[r²SCAN+rVV10] ClF4K5 (R-3m), neutral F vacancy (site 1 of 2), 40-atom cell: M_tot per cell = 1 μ_B, highest spin moment of any atom = 0.021 μ_B
[r²SCAN+rVV10] GeO2Sn (P4/nmm), In-for-Sn substitution, 1 in 8: M_tot per cell = 0.925 μ_B, highest spin moment of any atom = 0.100 μ_B
[DFT-LDA] Ba3PtO4 (I4/mmm), neutral Ba vacancy (4-fold site), 32-atom cell: M_tot per cell = 2 μ_B, highest spin moment of any atom = 0.291 μ_B
[SCAN] GaRhSe3, neutral Rh vacancy in a sheet, 20-atom cell (remark: doubtful: the cell, or its vacuum, may be too small for this result): M_tot per cell = 1 μ_B, highest spin moment of any atom = 0.245 μ_B
[r²SCAN+rVV10] Ba3SrNb2O9 (P-3m1), Cr substituting for Nb, 1 in 4: M_tot per cell = 1 μ_B, highest spin moment of any atom = 1.005 μ_B
[MS0] 2H-AlCuO2, Te-for-Cu substitution, 1 in 8 (remark: doubtful): M_tot per cell = 0.126 μ_B, highest spin moment of any atom = 0.029 μ_B
[SCAN] SbSr2 (I4/mmm), Ga-for-Sb substitution, 1 in 10: M_tot per cell = 2 μ_B, highest spin moment of any atom = 0.191 μ_B
[GGA-PBEsol] La4MnOS6 (P63mc), neutral S vacancy (3-fold site), 24-atom cell (remark: not the ground state): M_tot per cell = 8 μ_B, highest spin moment of any atom = 3.865 μ_B
[mBJ] LiNbO3-type ZnTiO3 (R3c), Mg substituting for Ti, 25% Mg: M_tot per cell = 2 μ_B, highest spin moment of any atom = 0.503 μ_B
[WC] ilmenite LiNbO3, Pd-for-Li substitution, 1 in 8: M_tot per cell = 1 μ_B, highest spin moment of any atom = 0.733 μ_B
[r2SCAN meta-GGA] Al2LaLuO6 (Imm2), neutral Lu vacancy, 40-atom cell: M_tot per cell = 3.001 μ_B, highest spin moment of any atom = 0.437 μ_B
[AM05] InN4Sc2Y (Cmmm), Cd-for-In substitution, 1 in 6: M_tot per cell = 0.927 μ_B, highest spin moment of any atom = 0.093 μ_B